crystal	theory	remark	result
P-4m2 HgCdTe2(100) [zincblende (110)] on F-43m LiZnP(110)	r2SCAN+rVV10 with HSE06 band edges	-	valence offset (film less substrate) -0.13 eV; conduction offset (film less substrate) -1.55 eV
BN (100) [F-43m] with a LaS (100) [Fm-3m] overlayer	r2SCAN+rVV10	-	shortest distance across 2.29 Å; interface dipole -4.77 eV
AlGaN2 (0001)/Ta3Sb interface	r²SCAN	-	interface energy 0.44 J/m²
crystalline Ni3Ti deposited on amorphous ZrO2, with 7 O/nm² at the interface	r²SCAN	a learned potential made the glass	work function of the parted electrode 4.764 eV; unrelaxed work of separation 4.112 J/m²
CaF2 (111) [Fm-3m] with an YSi2 (10-10) [P6/mmm] overlayer	r2SCAN+rVV10	-	shortest distance across 2.29 Å; interface dipole 1.07 eV
Ta3B4 on Ge(110)	r²SCAN	-	interface energy 1.62 J/m²
CrB4 (001) [Pnnm] contact to BP (110) [F-43m]	r2SCAN+rVV10 with HSE06 band edges	this method failed a lab check: a barrier's change between two metals on one substrate	electron barrier 1.57 eV; hole barrier 0.38 eV
Sr (111) on an Al-terminated 312 MAX-structured Ti3AlC2 (0001) substrate	r2SCAN+rVV10	-	work of separation 1.51 J/m²; work of adhesion (at most twice the metal's surface energy) 0.86 J/m²; contact angle 0 degrees; spacing 2.67 Å
ZrSiO4 (110) [I41/amd] with a LaMg (100) [Pm-3m] overlayer	r2SCAN+rVV10	this method failed a lab check: work of separation	work of separation 1.29 J/m²
GaN (10-10)/Zr3Ir interface	r²SCAN	-	interface energy -0.43 J/m²
CaCd2P2 (10-11) [P-3m1] with an YPt3 (100) [Pm-3m] overlayer	r2SCAN+rVV10	this method failed a lab check: work of separation	work of separation 2.40 J/m²
GaSb (001)/Pt2Si interface	r²SCAN	-	interface energy 0.63 J/m²